crystal & case & theory & remark & result \\
\hline
the reaction Cu(CH3N(CH2)CH2CH(CH3)O)* → Cu* + CH3N(CH2)CH2CH(CH3)O* on Al/Cu-terminated θ-CuAl2(101) & - & harmonic transition-state theory on RPBE//rev-vdW-DF2 & the surface itself rearranges; an earlier saddle may be higher & log₁₀ of the forward rate constant kf (s⁻¹) at 200 °C 6.0; log₁₀ of the forward rate constant kf (s⁻¹) at 300 °C 7.1; log₁₀ of the forward rate constant kf (s⁻¹) at 400 °C 7.9; log10 of the site-normalized backward rate constant in s⁻¹ at unit coverages, 300 °C 8.2 \\
reaction Ru(acac)2(CO)2* → Ru(acac)2(CO)* + CO* on Al-terminated RuAl(100) precovered with 14.9 Al per nm² & 1.61 nm² cell, acac: acetylacetonate & harmonic transition-state theory on r2SCAN+rVV10//rev-vdW-DF2 & the same calculation in rev-vdW-DF2 missed its lab check on clean surfaces' barriers; the program warned about an electronic state; an adsorbed state may be short-lived; the layer is metastable; may be too fast, as any rise to the separated fragments isn't counted & log₁₀ of the forward rate constant kf (s⁻¹) at 200 °C 1.9; log₁₀ of the forward rate constant kf (s⁻¹) at 300 °C 3.9; log₁₀ of the forward rate constant kf (s⁻¹) at 400 °C 5.3 \\
reaction SiH3CH3* → SiH2CH3* + H* on Si-terminated C54-TiSi2(111) precovered with 3.9 (Cp) per nm² & lateral cell area: 1.82 nm² & harmonic transition-state theory on r2SCAN+rVV10//rev-vdW-DF2 & the same calculation in rev-vdW-DF2 missed its lab check on clean surfaces' barriers; the layer has a lower arrangement that the search missed & log₁₀ of the forward rate constant kf (s⁻¹) at 200 °C 3.7; log₁₀ of the forward rate constant kf (s⁻¹) at 300 °C 4.9; log₁₀ of the forward rate constant kf (s⁻¹) at 400 °C 5.7; log10 of the unblocked reaction probability per gas-surface encounter at 300 °C (no blocking by the layer) -7.7 \\
HCHO* → HCO* + H* step on ruthenium(0001) carrying 3.1 preadsorbed N,N'-dimethylacetamidinate (Me-amd) ligands per nm² & 1.59 nm² cell, Me-amd: N,N'-dimethylacetamidinate & harmonic transition-state theory on RPBE//rev-vdW-DF2 & - & log₁₀ of the forward rate constant kf (s⁻¹) at 200 °C 12.3; log₁₀ of the forward rate constant kf (s⁻¹) at 300 °C 12.4; log₁₀ of the forward rate constant kf (s⁻¹) at 400 °C 12.5 \\
reaction Rh(hfac)(CO)2* + O* → Rh(CF3C(O)CC(CF3)O)(CO)2* + OH* on Rh(211) precovered with 5.6 O per nm² & 1.78 nm² cell, hfac: hexafluoroacetylacetonate & harmonic transition-state theory on rev-vdW-DF2 & this method missed its lab check on clean surfaces' barriers; the layer rearranges into a higher form than its reference, and a lower one may exist; may be too fast, as any rise to the separated fragments isn't counted & log10 of the forward rate constant in site⁻¹ s⁻¹ at 200 °C and unit coverages -6.6; log10 of the forward rate constant in site⁻¹ s⁻¹ at 300 °C and unit coverages -3.1; log10 of the forward rate constant in site⁻¹ s⁻¹ at 400 °C and unit coverages -0.7 \\
breakdown of SiClN(CH3)2 already adsorbed on Co/Si-terminated CoSi2(110) into N(CH3)2* and SiCl* & - & harmonic transition-state theory on optB88-vdW//rev-vdW-DF2 & the same calculation in rev-vdW-DF2 missed its lab check on barriers & log₁₀ of the forward rate constant kf (s⁻¹) at 200 °C 8.5; log₁₀ of the forward rate constant kf (s⁻¹) at 300 °C 9.4; log₁₀ of the forward rate constant kf (s⁻¹) at 400 °C 10.0; log10 of the site-normalized backward rate constant in s⁻¹ at unit coverages, 300 °C 4.2 \\
decomposition of Si3H8* to SiH3SiHSiH3* + H* over silicon-terminated Mo3Si(110) with preadsorbed fluorine (14.8 atoms/nm²) & lateral cell area: 1.35 nm² & harmonic transition-state theory on r2SCAN+rVV10//rev-vdW-DF2 & the same calculation in rev-vdW-DF2 missed its lab check on clean surfaces' barriers; the surface itself rearranges; the layer rearranges into a lower form than its reference; it may split as it lands; counts from the reactant's rearranged layer; may include a further rebuilding of the surface & log₁₀ of the forward rate constant kf (s⁻¹) at 200 °C 1.2; log₁₀ of the forward rate constant kf (s⁻¹) at 300 °C 2.9; log₁₀ of the forward rate constant kf (s⁻¹) at 400 °C 4.0 \\
reaction Sc(Me-amd)Cp2* → Sc(CH3NC(CH3)NCH2)Cp2* + H* on Al/Sc-terminated Al3Sc(111) precovered with 6.9 H per nm² & 2.03 nm² cell, Me-amd: N,N'-dimethylacetamidinate & harmonic transition-state theory on r2SCAN+rVV10//rev-vdW-DF2 & the same calculation in rev-vdW-DF2 missed its lab check on clean surfaces' barriers; the search may have missed a lower arrangement of the layer; may be too fast, as any rise to the separated fragments isn't counted & log₁₀ of the forward rate constant kf (s⁻¹) at 200 °C -2.3; log₁₀ of the forward rate constant kf (s⁻¹) at 300 °C 0.2; log₁₀ of the forward rate constant kf (s⁻¹) at 400 °C 1.9; log10 of the unblocked reaction probability per gas-surface encounter at 300 °C (no blocking by the layer) -10.8 \\
reaction Mo(N(CH3)2)4* → Mo(CH3NCH2)(N(CH3)2)3* + H* on Si-terminated tetragonal MoSi2(112) & - & harmonic transition-state theory on optB88-vdW//rev-vdW-DF2 & the same calculation in rev-vdW-DF2 missed its lab check on barriers & log₁₀ of the forward rate constant kf (s⁻¹) at 200 °C 1.7; log₁₀ of the forward rate constant kf (s⁻¹) at 300 °C 3.7; log₁₀ of the forward rate constant kf (s⁻¹) at 400 °C 5.1; log10 of the site-normalized backward rate constant in s⁻¹ at unit coverages, 300 °C -0.9; log10 of the reactive sticking probability at 300 °C 0.0 \\
the reaction AlClI* → AlI* + Cl* on Al-terminated Ni2Al3(10-11) & - & harmonic transition-state theory on rev-vdW-DF2 & this method missed its lab check on barriers & log₁₀ of the forward rate constant kf (s⁻¹) at 200 °C 9.3; log₁₀ of the forward rate constant kf (s⁻¹) at 300 °C 9.8; log₁₀ of the forward rate constant kf (s⁻¹) at 400 °C 10.2; log10 of the site-normalized backward rate constant in s⁻¹ at unit coverages, 300 °C 6.6 \\
SiH4* → SiH3* + H* on Si-precovered Co/Si-terminated CoSi(100) (13.7 Si/nm²) & lateral cell area: 1.17 nm² & harmonic transition-state theory on r2SCAN+rVV10//rev-vdW-DF2 & the same calculation in rev-vdW-DF2 missed its lab check on clean surfaces' barriers; the slab's lower magnetic state isn't used & log₁₀ of the forward rate constant kf (s⁻¹) at 200 °C 5.0; log₁₀ of the forward rate constant kf (s⁻¹) at 300 °C 6.1; log₁₀ of the forward rate constant kf (s⁻¹) at 400 °C 6.8; log10 of the site-normalized backward rate constant in s⁻¹ at unit coverages, 300 °C -2.2; log10 of the reactive sticking probability at 300 °C -5.7 \\
reaction HI* + O* → OH* + I* on Al-terminated D023-ZrAl3(110) & - & harmonic transition-state theory on rev-vdW-DF2 & this method missed its lab check on barriers; no saddle was found on the path & log10 of the forward rate constant in site⁻¹ s⁻¹ at 200 °C and unit coverages 11.4; log10 of the forward rate constant in site⁻¹ s⁻¹ at 300 °C and unit coverages 11.7; log10 of the forward rate constant in site⁻¹ s⁻¹ at 400 °C and unit coverages 12.0; log10 of the site-normalized backward rate constant in s⁻¹ at unit coverages, 300 °C 1.1 \\